First-principles data

compound; space group; system; method; result
hexagonal MoW3Se8; P-6m2, hexagonal; (0001) surface; r2SCAN+rVV10; surface energy 0.20 J/m²
monoclinic LuYO4; Cm, monoclinic; -; DFT-HSE06; "calculated least direct gap 5.93 eV; calculated band gap with spin-orbit coupling 5.82 eV"
Li2TeCl6; P-31m; -; r2SCAN+D4; volume 23.5 Å³ per atom
hexagonal holmium digallide (HoGa2); P6/mmm, hexagonal; -; DFT-r2SCAN; "density 8.26 g/cm³; energy above competing phases -69 meV/atom; states at Fermi level 0.35 per eV per atom"
tetragonal CuAg2AsSe4; I-42m, tetragonal; (111) surface; r2SCAN+rVV10; surface energy 0.38 J/m²
Ca3Pd2P3; Cmcm; -; DFT-r2SCAN; volume 20.1 Å³ per atom
orthorhombic zirconium dioxide (ZrO2); Pca21, orthorhombic; substitutional In impurity at the Zr site; the study of a defect (r2SCAN, against HSE06's band edges, with one trapped carrier's self-interaction removed); defect's formation energy in mid-gap, under the growth that favours it 0.16 eV
triclinic Sn4TiO10; P-1, triclinic; H at an interstitial site; the study of a defect in HSE06 (with r2SCAN's lattice and size correction); "defect's deepest level by HSE06, from the nearer band edge 0.52 eV; interstitial hydrogen's donor level below the conduction-band bottom, by HSE06 0.52 eV; formation energy of interstitial H⁺ at the valence-band top, from H2 gas, by HSE06 -2.09 eV"
CsGaP; Immm; -; HSEsol; net magnetic moment 0.00 μB per atom
YPt5As; P4/mmm; -; DFT-r2SCAN; formation energy -0.78 eV per atom
trigonal Zn2Li5Ge2; P-3m1, trigonal; -; DFT-r2SCAN; "density 4.03 g/cm³; energy above competing phases 4 meV/atom; cohesive energy 2.44 eV/atom; states at Fermi level 0.13 per eV per atom"
Ti5Co3; P4/mmm; -; r2SCAN, with faces that a learned potential relaxed and DFT didn't; formation energy of a 5 nm particle, from slabs that a learned potential relaxed and DFT didn't -0.032 eV per atom
HoPtIn; P-62m; -; DFT-r2SCAN; volume 21.3 Å³ per atom
TaFeIr2; P4/mmm; neutral Fe vacancy, Fe-rich; DFT-r2SCAN; formation energy 2.21 eV
monoclinic V3Ca7N9; P21/m, monoclinic; -; DFT-HSE06; calculated least direct gap 1.23 eV
monoclinic CdSiAsP; Cc, monoclinic; (001) surface; r2SCAN+rVV10; surface energy 0.85 J/m²